Simulation summary

When NaV2O4 [P21/m] is calculated with r2SCAN+U, the D_calc is 3.76 g/cm3 and the energy above the convex hull of competing phases is 35 meV per atom.
We ran DFT (r2SCAN) on tetragonal AuKSe₂ [P4/mbm, tetragonal] and found that its D_calc is 5.86 g/cm3, its energy above the convex hull of competing phases is -51 meV per atom and its cohesive energy per atom is 3.04 eV atom⁻¹.
We ran DFT (r2SCAN) on tetragonal GaRh₄Ti₂Sb [P4/mmm, tetragonal] and found that its D_calc is 9.80 g/cm3, its energy above the convex hull of competing phases is 55 meV per atom, its cohesive energy per atom is 5.39 eV atom⁻¹ and its electronic density of states at the Fermi level N(E_F) is 0.49 per eV per atom.
When hexagonal In₇NbS₂ [P6̄m2, hexagonal] is calculated with r2SCAN+rVV10, the D_calc is 6.72 g/cm3, the cohesive energy per atom is 3.56 eV atom⁻¹ and the electronic density of states at the Fermi level N(E_F) is 0.32 per eV per atom.